First-principles data

1. Al substituting for Ni at the Σ5 (310)[001] symmetric tilt grain boundary in fluorite NiSi2, one solute atom per 0.92 nm²: RPBE (remark: not checked against measurements) energy of the solute at its most stable segregation site minus that on a substitutional site in bulk NiSi2 -1.77 eV